{"compound": "ReO₂F₂", "space_group": "P4/mmm, #123", "method": "r²SCAN+rVV10", "formation energy [eV/atom]": -2.01}
{"compound": "CsSb(BO3)2", "space_group": "R-3", "method": "HSE06", "formation energy [eV/atom]": -2.09}